DFT results

[r²SCAN+rVV10] orthorhombic Al₂Te₂Se (Imm2): rms displacement along one axis at 298 K (Al) = 0.112 Å, rms displacement along one axis at 298 K (Te) = 0.107 Å, rms displacement along one axis at 298 K (Se) = 0.128 Å
[r²SCAN] Th6Mn23-type Hf₆Co₂₃: rms displacement along one axis at 298 K (Hf) = 0.069 Å, rms displacement along one axis at 298 K (Co) = 0.065 Å
[r²SCAN] orthorhombic Cr₃AlB₄ (Pmmm): rms displacement along one axis at 298 K (Cr) = 0.050 Å, rms displacement along one axis at 298 K (Al) = 0.062 Å, rms displacement along one axis at 298 K (B) = 0.059 Å
[r²SCAN+U] Sr4NiO6 (R-3c): rms displacement along one axis at 298 K (Sr) = 0.078 Å, rms displacement along one axis at 298 K (Ni) = 0.059 Å, rms displacement along one axis at 298 K (O) = 0.081 Å